Calculated properties

Formula	Symmetry	System	Theory	Remark	Result	experiment
Na₂CdSnSeS₃	No. 1	-	DFT (PBEsol)	-	mean electronic relative permittivity 4.864; long-wavelength refractive index (mean over directions) 2.205	-
Sr₄NBiO	No. 107	-	DFT (r2SCAN)	doubtful	mean electronic relative permittivity 7.962; long-wavelength refractive index (mean over directions) 2.822	-
Ra₂SO	No. 44	-	DFT (PBEsol)	-	mean electronic relative permittivity 4.963; long-wavelength refractive index (mean over directions) 2.228	-
BaAlSnH	No. 156	-	DFT (PBEsol)	doubtful	mean electronic relative permittivity 16.09; long-wavelength refractive index (mean over directions) 4.011	-
BiScF₆	No. 148	-	DFT (r2SCAN)	doubtful	mean electronic relative permittivity 2.283; long-wavelength refractive index (mean over directions) 1.511	-
Cs₃RbPd₂Te₄	No. 5	at 1 GPa	DFT (PBEsol)	doubtful	mean electronic relative permittivity 7.690; long-wavelength refractive index (mean over directions) 2.773	-
BeMg3SeTe3	Cm	-	DFT (PBEsol)	-	mean electronic relative permittivity 6.021; long-wavelength refractive index (mean over directions) 2.454	-
CdAlGaSe3Te	P1	-	r²SCAN+D3(BJ)-ATM	-	mean electronic relative permittivity 6.420; long-wavelength refractive index (mean over directions) 2.534	-
Ba3SiS4O	R3m	-	AK13	-	mean electronic relative permittivity 3.726; long-wavelength refractive index (mean over directions) 1.930; birefringence (extraordinary less ordinary index) -0.159	-
Mg₆SO₃Se₂	No. 1	-	DFT (PBEsol)	-	mean electronic relative permittivity 4.519; long-wavelength refractive index (mean over directions) 2.126	-
ZrSnO₄	No. 65	-	EV93	-	mean electronic relative permittivity 4.454; long-wavelength refractive index (mean over directions) 2.111	-
ZnSnAs₂	No. 115	on the lattice of ZnSnP2	DFT (r2SCAN)	doubtful	mean electronic relative permittivity 12.31; long-wavelength refractive index (mean over directions) 3.509	unstrained ZnSnAs2 (I-42d): electronic permittivity = 13 (in the basal plane)
CaSnO3	R-3	-	DFT (PBEsol)	-	mean electronic relative permittivity 3.924; long-wavelength refractive index (mean over directions) 1.981	-
Ag₅InF₈	No. 12	-	DFT (r2SCAN)	doubtful	mean electronic relative permittivity 3.119; long-wavelength refractive index (mean over directions) 1.766	-
Cd2Mg4SOTe4	C2	-	DFT (PBEsol)	doubtful	mean electronic relative permittivity 6.643; long-wavelength refractive index (mean over directions) 2.577	-
K₂ThAu₂Te₄	No. 12	-	DFT (r2SCAN)	doubtful	mean electronic relative permittivity 6.969; long-wavelength refractive index (mean over directions) 2.640	-
Cd2ZnS2Te	I-4m2	-	DFT (PBEsol)	doubtful	mean electronic relative permittivity 8.028; long-wavelength refractive index (mean over directions) 2.833	-
LiTaIrAl	No. 216	-	DFT (LDA)	doubtful	mean electronic relative permittivity 21.49; long-wavelength refractive index (mean over directions) 4.636	-
Rb₂NbSeI₂Br₃	No. 42	-	r²SCAN+D3(BJ)-ATM	doubtful	mean electronic relative permittivity 4.244; long-wavelength refractive index (mean over directions) 2.060	-
LuScNb₂O₈	No. 119	-	DFT (PBEsol)	-	mean electronic relative permittivity 4.499; long-wavelength refractive index (mean over directions) 2.121; birefringence (extraordinary less ordinary index) 0.138	-
Au4Se4Br3Cl	P1	-	DFT (r2SCAN)	doubtful	mean electronic relative permittivity 7.995; long-wavelength refractive index (mean over directions) 2.828	-
CdZn₃SeTe₃	No. 38	+1% biaxial strain in the (010) plane	DFT (r2SCAN)	doubtful	mean electronic relative permittivity 7.532; long-wavelength refractive index (mean over directions) 2.744	-
AgAuTlBiCl₆	No. 146	-	DFT (r2SCAN)	-	mean electronic relative permittivity 4.048; long-wavelength refractive index (mean over directions) 2.012	-
Sr₄MgAsP₇	No. 8	-	DFT (PBEsol)	doubtful	mean electronic relative permittivity 9.700; long-wavelength refractive index (mean over directions) 3.115	-